We ran r²SCAN on trigonal SiO2 (P3121) (α-quartz structure, in shear on (01-11) along [2-1-10], other stresses relaxed) (remark: the indices depend on the axes' setting, which may be turned 180° about c from the usual one) and found that its separation of the silicon–oxygen neighbours most extended by the load when sheared to 0% strain is 1.613 Å, its separation of the silicon–oxygen neighbours most extended by the load when sheared to 1.4% strain is 1.613 Å, its separation of the silicon–oxygen neighbours most extended by the load when sheared to 3.5% strain is 1.613 Å, its separation of the silicon–oxygen neighbours most extended by the load when sheared to 7% strain is 1.615 Å, its separation of the silicon–oxygen neighbours most extended by the load when sheared to 10.5% strain is 1.618 Å and its separation of the silicon–oxygen neighbours most extended by the load when sheared to 14% strain is 1.624 Å.